{"compound": "monoclinic AgBr3IK3", "space_group": "Cm", "method": "r2SCAN", "atomic volume [Å^3/atom]": 36.1}
{"compound": "monoclinic intermetallic HfW", "space_group": "P2_1/m", "method": "HSE06", "calculated band gap E_g [eV]": 0.00}
{"compound": "AlB2N2P", "space_group": "I-4m2", "system": "-3% uniaxial strain along [110]", "method": "PBEsol", "lowest zone-center optical phonon frequency (negative if imaginary) [cm-1]": 276.2, "Tr(κ_L)/3 at 300 K [W/(m K)]": 86.77, "κ_L (⊥ c, 300 K) [W/(m K)]": 94.00, "mean κ_lat of the monoisotopic crystal at T = 300 K [W/(m K)]": 89.63}
{"compound": "rhombohedral AsHMg2", "space_group": "R-3m", "method": "LDA", "enthalpy of formation [eV per atom]": -0.28}